{"formula": "Hf2CN4", "sg": "No. 164", "case": "+1% uniaxial strain parallel to [0001]", "xc": "vdW-DF-cx", "cell volume per atom [A^3/atom]": 12.3}
{"formula": "In6LuScO2", "sg": "Fm-3m", "xc": "r²SCAN", "cell volume per atom [A^3/atom]": 21.2}